According to PET-MAD-S 1.6 (machine-learned potential), the (100) surface of PtPdSi2 in Pmn21 (5.3 Å film) has a surface energy γ of 1.5 J/m². At the PBE+D3(BJ) level, a freestanding sheet of NbSnS2Se2 in Cm (2-layer-thick film) shows a near-Fermi-level density of states (DOS, window half-width ≈ 0.2 eV) of 0.428 states/eV per atom. At the DFT (LDA) level, a Fe(001) slab in Im-3m (film thickness 13.8 Å) shows a magnetic moment of 2.0 μB/atom. According to DFT-PBE, neutral lithium on the gallium site in Li2GaAlTe4 in I-4 (32-atom supercell, referenced to the pure elements) has a ΔE_f of 1.3 eV. At the DFT-r2SCAN level, a BaCd2P2(11-20) slab in P-3m1 (film thickness 6.7 Å) shows an average nearest-neighbour interatomic distance of 2.719 Å, a slab thickness d between the centres of the outermost atoms of 4.686 Å and a shortest interatomic contact of 2.594 Å. At the DFT-PBE level, an AlGaAs2(110) slab in P4/mmm (film thickness 13.4 Å) shows an average nearest-neighbour interatomic distance of 2.618 Å, a slab thickness d between the centres of the outermost atoms of 11.03 Å and a shortest interatomic contact of 2.562 Å. At the PBE+D3 level, BiSbTe3 in R3m (remark: doubtful: the gap is so narrow that the bands may be crossed or inverted) shows a calculated VBM–CBM gap of 0.1 eV. At the RPBE level, a Sc4AlInN6(010) slab in Cmmm (film thickness 13.4 Å) (remark: doubtful: it includes the strain energy of another functional's geometry) shows a surface energy γ of 0.7 J/m².